DFT results

We ran r2SCAN on LaRhAs in No. 194 and found that its E_f is -1.3 eV atom⁻¹.
We ran r2SCAN+rVV10 on Ba₃AsO in No. 63 and found that its maximum local magnetic moment is 0.07 μB, its net magnetization is 0.07 T and its Fermi-level spin polarization magnitude is 36 %.
We ran r2SCAN on IrPtSi₃(011̄2) surface in No. 164 and found that its surface energy is 1.4 J/m^2.
We ran r2SCAN+rVV10 on Rb₂BaH₄ in No. 122 and found that its total magnetic moment per atom is 0.0 μB per atom.
When LuInS₃ in No. 148 is calculated with HSE06, the atomic volume is 23 Å³/atom.
When SiGeO₄ in the CHA framework with CH₂ at 0 bridging sites is calculated with the DFT code (rVV10), the bulk modulus is 23.7 GPa, the zero-frequency dielectric constant is 3.62 and the H₂O binding energy is 44.1 kJ mol⁻¹.
We ran DD-r2SCANH with spin-orbit coupling on witherite (BaCO3) in Pnma and found that its calculated energy band gap is 8.6 eV.
We ran HSE06 on Hg3SiO5 in P21/m and found that its calculated minimum vertical gap between the valence and conduction bands is 2.21 eV.
We ran PET-MAD, on structures that it relaxed and DFT didn't on LaNi₂AsN(010) surface in No. 63 (remark: on the La side of (010), nearest to La and N) and found that its MLIP energy of adjacent coadsorbed H₂ fragments (MLIP-relaxed structures) is -0.29 eV.
We ran counterpoise-corrected MP2/CBS with CCSD(T) correction for pairs and strains on the (HF)₂(HBr)₂ structure and found that its binding energy per molecule is 14.8 kJ mol⁻¹.
When CaScPd₂(110) surface in No. 225 is calculated with PBE, the work function is 3.0 eV.
When ThIrSi in No. 129 is calculated with PBE, the atomic volume is 20 Å³/atom.
We ran BEEF-vdW on 2H-YCuO₂ and found that its D_calc is 4.83 g/cm3.
When LiRu₂Ge₂ in No. 38 is calculated with r2SCAN, the D_calc is 7.79 g/cm3, the cohesive energy is 4.53 eV atom⁻¹ and the total density of states (TDOS) at E_F is 0.374 per eV per atom.
We ran r2SCAN on LiAlTiO4 in Imma and found that its E_f is -3.1 eV atom⁻¹.
When Ca₂FeO₃I in No. 129 is calculated with r2SCAN+U+rVV10, the maximum local magnetic moment is 3.76 μB, the net magnetization is 0.00 T and the energy advantage of parallel spin alignment over the best alternative arrangement is -205 meV per magnetic atom.